First-principles data

Sc₂HfRh₃Ge₃ (Amm2, no. 38); r²SCAN; mean interband ε2 from 800 to 2500 nm 21
V₂NiGa (Immm, no. 71); r²SCAN; mean interband ε2 from 800 to 2500 nm 43
Zr₅Ge₂ (C2/c, no. 15); r²SCAN; mean interband ε2 from 800 to 2500 nm 40
MgIrSi (Pnma); r²SCAN; mean interband ε2 from 800 to 2500 nm 20
YSc₂MgN (P4/mmm, no. 123); r²SCAN; mean interband ε2 from 800 to 2500 nm 19
Ba₂Mg₃Ga₂ (C2/m, no. 12); r²SCAN; mean interband ε2 from 800 to 2500 nm 23
Y4GaSn3 (Pmm2); r²SCAN; mean interband ε2 from 800 to 2500 nm 19
LaScIr (Pnma, no. 62); r²SCAN; mean interband ε2 from 800 to 2500 nm 35
Hf₂Zr (Cmcm, no. 63); r²SCAN; mean interband ε2 from 800 to 2500 nm 35
Pr₂AuP₃ (Pnma, no. 62); r²SCAN; mean interband ε2 from 800 to 2500 nm 14
Sr₂CuGeSi₂ (Fmmm, no. 69); r²SCAN; mean interband ε2 from 800 to 2500 nm 12
Nb₅Pd₄As₄ (I4/m, no. 87); r²SCAN; mean interband ε2 from 800 to 2500 nm 42
Cu₂Au₈In (C2/m, no. 12); r²SCAN; mean interband ε2 from 800 to 2500 nm 27
La₃Ir₂Pt₂Si₄ (Immm, no. 71); r²SCAN; mean interband ε2 from 800 to 2500 nm 28
Ti₂WC₃ (C2/m, no. 12); r²SCAN; mean interband ε2 from 800 to 2500 nm 33
Ti₃Pd₄ (R-3, no. 148); r²SCAN; mean interband ε2 from 800 to 2500 nm 43
Sr₂NiCuN (P4/mmm, no. 123); r²SCAN; mean interband ε2 from 800 to 2500 nm 14
Ag₃Se₂ (C2/m, no. 12); r²SCAN; mean interband ε2 from 800 to 2500 nm 17
Ti₄NbCo₅ (P4/mmm, no. 123); r²SCAN; mean interband ε2 from 800 to 2500 nm 22
Zr₂ZnSb (P2₁/m, no. 11); r²SCAN; mean interband ε2 from 800 to 2500 nm 23
PrNiGe₂ (Cmcm, no. 63); r²SCAN; mean interband ε2 from 800 to 2500 nm 23
ZrPTe (P4/nmm, no. 129); r²SCAN+rVV10; mean interband ε2 from 800 to 2500 nm 8.5
SrRh₆SbAs₃ (P-6m2, no. 187); r²SCAN; mean interband ε2 from 800 to 2500 nm 32
TiRuPdAl (P4mm, no. 99); r²SCAN; mean interband ε2 from 800 to 2500 nm 20